DFT results

rutile TiO2 with 4 Sc for Ti and 4 Ta for Ti in 8 formula units, lowest arrangement found, stress-free, space group P-421m, the ideal rutile cell's axes a ≤ b | GGA-PBEsol (remark: the same calculation in PBEsol on the r2SCAN+rVV10 structure missed its lab check) | optical permittivity along a 5.17 | optical permittivity along b 5.17 | optical permittivity along c 5.62
(111) superlattice composed of the perovskites SrTiO3 and LaScO3, 2 and 2 cation planes in turn, stress-free, space group P1, pseudocubic axes a ≤ b ≤ c | PBEsol on r2SCAN+rVV10 geometries (remark: this method missed its lab check) | optical permittivity along a 5.41 | optical permittivity along b 5.46 | optical permittivity along c 5.46
TiO2 (anatase), (001) film at +1% biaxial strain, space group I41/amd, the ideal anatase cell's axes a ≤ b | PBEsol on r2SCAN+rVV10 geometries (remark: this method missed its lab check) | optical permittivity along a 6.89 | optical permittivity along b 6.89 | optical permittivity along c 6.36
rutile-type TiO2 with 2 substitutional Sc on the Ti sublattice and 1 vacancy on the O sublattice per 8-formula-unit cell, lowest arrangement found, (110) film clamped to the lattice of SnO2, space group Cm, the ideal rutile cell's axes a ≤ b | GGA-PBEsol (remark: the same calculation in PBEsol on the r2SCAN+rVV10 structure missed its lab check; for one orientation of the dopants) | optical permittivity along a 5.62 | optical permittivity along b 5.66 | optical permittivity along c 6.37
TiO2 in its rutile form, (101) film clamped to the lattice of SnO2, space group Pc, the ideal rutile cell's axes | LDA (remark: the same calculation in PBEsol on the r2SCAN+rVV10 structure missed its lab check) | optical permittivity along a 6.59 | optical permittivity along b 6.60 | optical permittivity along c 8.25
anatase polymorph of TiO2 with 1 Ga and 1 Ta incorporated substitutionally at Ti sites for every 16 formula units, lowest arrangement found, stress-free, space group Pmm2, the ideal anatase cell's axes a ≤ b | GGA-PBEsol (remark: the same calculation in PBEsol on the r2SCAN+rVV10 structure missed its lab check) | optical permittivity along a 6.55 | optical permittivity along b 6.52 | optical permittivity along c 6.00
(001) superlattice composed of the perovskites SrTiO3 and SrHfO3, 1 and 1 cation planes in turn, stress-free, space group Pc, pseudocubic axes a ≤ b | LDA (remark: the same calculation in PBEsol on the r2SCAN+rVV10 structure missed its lab check; its symmetry isn't settled) | optical permittivity along a 5.14 | optical permittivity along b 5.14 | optical permittivity along c 5.25
anatase TiO2 with 1 La for Ti and 1 F for O in 8 formula units, lowest arrangement found, stress-free, space group Cm, the ideal anatase cell's axes a ≤ b | LDA (remark: the same calculation in PBEsol on the r2SCAN+rVV10 structure missed its lab check; functionals give different space groups) | optical permittivity along a 5.75 | optical permittivity along b 6.30 | optical permittivity along c 5.80
rutile TiO2 supercell (16 formula units) with 1 Si substituting for Ti, stress-free, space group Fmmm, the ideal rutile cell's axes a ≤ b | LDA (remark: the same calculation in PBEsol on the r2SCAN+rVV10 structure missed its lab check) | optical permittivity along a 7.07 | optical permittivity along b 7.07 | optical permittivity along c 8.46
rutile-structured TiO2 with Ta-for-Ti and N-for-O substitutions (1 and 1, respectively, per 8-f.u. supercell), lowest arrangement found, stress-free, space group Cm, the ideal rutile cell's axes a ≤ b | LDA (remark: the same calculation in PBEsol on the r2SCAN+rVV10 structure missed its lab check) | optical permittivity along a 7.44 | optical permittivity along b 7.44 | optical permittivity along c 8.64
La/Al co-doped SrTiO3 perovskite (1 La replacing Sr and 1 Al replacing Ti per 4 f.u.), lowest arrangement found, stress-free, space group P1, pseudocubic axes a ≤ b ≤ c | GGA-PBEsol (remark: the same calculation in PBEsol on the r2SCAN+rVV10 structure missed its lab check) | optical permittivity along a 5.63 | optical permittivity along b 5.74 | optical permittivity along c 5.71
perovskite (SrTiO3)_4 cell with La occupying 2 of the Sr positions and 1 more left vacant, lowest arrangement found, stress-free, space group Amm2, pseudocubic axes a ≤ b ≤ c | LDA (remark: the same calculation in PBEsol on the r2SCAN+rVV10 structure missed its lab check) | optical permittivity along a 6.41 | optical permittivity along b 6.41 | optical permittivity along c 6.32
perovskite phase of BaZrO3, (111) film at -2% biaxial strain, space group P-1, pseudocubic axes a ≤ b ≤ c | GGA-PBEsol (remark: the same calculation in PBEsol on the r2SCAN+rVV10 structure missed its lab check) | optical permittivity along a 4.94 | optical permittivity along b 4.97 | optical permittivity along c 4.98
perovskite KTaO3, (001) film at -3% biaxial strain, space group I4cm, pseudocubic axes a ≤ b | LDA (remark: the same calculation in PBEsol on the r2SCAN+rVV10 structure missed its lab check; functionals give different space groups) | optical permittivity along a 5.25 | optical permittivity along b 5.25 | optical permittivity along c 4.77
rutile-type TiO2 with 2 substitutional Y on the Ti sublattice and 2 interstitial H per 8-formula-unit cell, lowest arrangement found, stress-free, space group Ima2, the ideal rutile cell's axes a ≤ b | LDA (remark: the same calculation in PBEsol on the r2SCAN+rVV10 structure missed its lab check) | optical permittivity along a 5.78 | optical permittivity along b 5.78 | optical permittivity along c 6.23
TiO2 in its rutile form, (100) film strained 25% of the way to the lattice of RhO2, space group Pnnm, the ideal rutile cell's axes | LDA (remark: the same calculation in PBEsol on the r2SCAN+rVV10 structure missed its lab check) | optical permittivity along a 7.57 | optical permittivity along b 7.53 | optical permittivity along c 8.89
rutile-type TiO2 with 2 substitutional Al on the Ti sublattice and 1 vacancy on the O sublattice per 16-formula-unit cell, lowest arrangement found, (110) film at -2% biaxial strain, space group Fmm2, the ideal rutile cell's axes a ≤ b | PBEsol on r2SCAN+rVV10 geometries (remark: this method missed its lab check; the rutile cell can't hold a distortion that may lower it; for one orientation of the dopants) | optical permittivity along a 6.01 | optical permittivity along b 6.01 | optical permittivity along c 7.40
Ruddlesden-Popper Sr2TiO4 with 2 Ba for Sr in 4 formula units, lowest arrangement found, stress-free, space group Pmma, the ideal Ruddlesden-Popper cell's axes a ≤ b | GGA-PBEsol (remark: the same calculation in PBEsol on the r2SCAN+rVV10 structure missed its lab check) | optical permittivity along a 5.19 | optical permittivity along b 5.19 | optical permittivity along c 4.90
La/Al co-doped CaTiO3 perovskite (1 La replacing Ca and 1 Al replacing Ti per 8 f.u.), one quasi-random cell, stress-free, space group P1, pseudocubic axes a ≤ b ≤ c | PBEsol on r2SCAN+rVV10 geometries (remark: this method missed its lab check) | optical permittivity along a 5.95 | optical permittivity along b 6.00 | optical permittivity along c 5.96
perovskite phase of BaTiO3, (110) film at +2% biaxial strain, space group Cm, pseudocubic axes a ≤ b | GGA-PBEsol (remark: the same calculation in PBEsol on the r2SCAN+rVV10 structure missed its lab check) | optical permittivity along a 5.77 | optical permittivity along b 5.77 | optical permittivity along c 5.57
rutile-type TiO2 with 2 substitutional Al on the Ti sublattice and 1 vacancy on the O sublattice per 8-formula-unit cell, lowest arrangement found, (110) film strained 50% of the way to the lattice of SnO2, space group Cm, the ideal rutile cell's axes a ≤ b | LDA (remark: the same calculation in PBEsol on the r2SCAN+rVV10 structure missed its lab check) | optical permittivity along a 5.78 | optical permittivity along b 5.78 | optical permittivity along c 6.14
perovskite phase of SrSnO3, stress-free, space group Pnma, pseudocubic axes a ≤ b ≤ c | GGA-PBEsol (remark: the same calculation in PBEsol on the r2SCAN+rVV10 structure missed its lab check) | optical permittivity along a 4.48 | optical permittivity along b 4.51 | optical permittivity along c 4.51
rutile-based superlattice of TiO2 and ZrO2 layered parallel to the (110) plane, 2 and 1 cation planes in turn, stress-free, space group P-1, the ideal rutile cell's axes a ≤ b | GGA-PBEsol (remark: the same calculation in PBEsol on the r2SCAN+rVV10 structure missed its lab check; the rutile cell can't hold a distortion that may lower it) | optical permittivity along a 5.86 | optical permittivity along b 5.80 | optical permittivity along c 6.95
perovskite SrTiO3 with 1 substitutional Y_Ti and 1 interstitial H in 8 formula units, lowest arrangement found, stress-free, space group P1, pseudocubic axes a ≤ b ≤ c | LDA (remark: the same calculation in PBEsol on the r2SCAN+rVV10 structure missed its lab check) | optical permittivity along a 5.64 | optical permittivity along b 5.40 | optical permittivity along c 5.39